HSE06 hybrid DFT predicts that complex of one oxygen vacancy and 2 hydrogen atoms near the a-ZrO2/a-SiO2 interface (within non-crystalline ZrO2, 0.3 Å from interface no. 1) (remark: one site in one model; a lower structure may be missing; the passivant doesn't stay bonded at the defect; binding against interstitial H probably comes from the glass's unlike sites, not an attraction; a nearby site is lower; a lower state of another sort isn't counted; an unsure charge correction; not checked against measurements) has a binding energy of 2 H atoms relative to separate interstitials 4.0 Å into amorphous SiO2 (positive if bound), Fermi level in the middle of the amorphous ZrO2 band gap of 1.23 eV.